Simulation summary

r2SCAN gives a sheet of InTe (on the lattice of InSe) an electron affinity χ of 3.62 eV.